Calculated properties

[a search for surface states (r²SCAN)] ordered Mg3As1.5P0.5 in Ia-3, #206: theoretical portion of the bandgap spanned by surface states = 0.07 eV, theoretical intrusion of filled surface bands into the bulk gap = 0.07 eV, theoretical extension of empty surface states into the gap from the conduction band edge = 0.00 eV
[a search for surface states (r²SCAN)] ZnScAlO4 in P2/m, #10: theoretical portion of the bandgap spanned by surface states = 0.04 eV, theoretical intrusion of filled surface bands into the bulk gap = 0.00 eV, theoretical extension of empty surface states into the gap from the conduction band edge = 0.04 eV
[a search for surface states (r²SCAN)] ZnSO4 in P2_12_12_1, #19: theoretical portion of the bandgap spanned by surface states = 0.54 eV, theoretical intrusion of filled surface bands into the bulk gap = 0.40 eV, theoretical extension of empty surface states into the gap from the conduction band edge = 0.14 eV
[a search for surface states (r²SCAN)] InPO4 in Pnma: theoretical portion of the bandgap spanned by surface states = 0.96 eV, theoretical intrusion of filled surface bands into the bulk gap = 0.46 eV, theoretical extension of empty surface states into the gap from the conduction band edge = 0.50 eV
[a search for surface states (r²SCAN+rVV10)] MgBe4Te5 in Cmc2_1, #36 (remark: may differ on a face or cut of like energy): theoretical portion of the bandgap spanned by surface states = 0.11 eV, theoretical intrusion of filled surface bands into the bulk gap = 0.00 eV, theoretical extension of empty surface states into the gap from the conduction band edge = 0.11 eV
[a search for surface states (r²SCAN)] berlinite-type GaPO4: theoretical portion of the bandgap spanned by surface states = 0.52 eV, theoretical intrusion of filled surface bands into the bulk gap = 0.05 eV, theoretical extension of empty surface states into the gap from the conduction band edge = 0.47 eV
[a search for surface states (r²SCAN)] monoclinic Ga2S3 in Cc, #9: theoretical portion of the bandgap spanned by surface states = 0.05 eV, theoretical intrusion of filled surface bands into the bulk gap = 0.01 eV, theoretical extension of empty surface states into the gap from the conduction band edge = 0.04 eV
[a search for surface states (r²SCAN)] CuAlTe2 in Pmc2_1, #26: theoretical portion of the bandgap spanned by surface states = 0.00 eV, theoretical intrusion of filled surface bands into the bulk gap = 0.00 eV, theoretical extension of empty surface states into the gap from the conduction band edge = 0.00 eV